Cs2Al2S3O (R-3m) by DFT-PBE → Debye temperature from elastic wave velocities 268.3 K
ordered In0.2Ga0.6Al0.2P0.4As0.6 (Cm, monoclinic) by PET-OMAD-S (machine-learned potential) → bulk modulus B_0 67 GPa